DFT results

crystal; space group; method; result
ZrPd6Si4; P-6m2; r2SCAN; "average Zr Bader charge 1.68 e; average Pd Bader charge -0.64 e; average Si Bader charge 0.53 e"
Ca2SrN; R-3m; r²SCAN+rVV10; enthalpy of formation -0.59 eV per atom